crystal, functional, electron barrier [eV]
iridium (001) bonded to TiO2-terminated barium titanate (001), r2SCAN+rVV10 with HSE06 band edges, 0.393